DFT results

crystal  space group  case  theory  result
NbZr5C6  P-3m1  on the lattice of NbTi5C6  optB86b-vdW  density of states within about 0.4 eV of the Fermi energy 0.205 states/eV per atom
Li<sub>2</sub>CdTi<sub>6</sub>C<sub>3</sub>  Cm  -  AM05  density of states within about 0.4 eV of the Fermi energy 0.711 states/eV per atom; maximum atom-resolved spin moment 0.000 μ_B
BaSrIn<sub>2</sub>N<sub>2</sub>  Imma  -  HSE  density of states within about 0.4 eV of the Fermi energy 0.156 states/eV per atom; formation energy referenced to the P4/nmm phases of SrInN and BaInN 18.18 meV per atom
YZrSb  P4/nmm  -  GAM  density of states within about 0.4 eV of the Fermi energy 0.842 states/eV per atom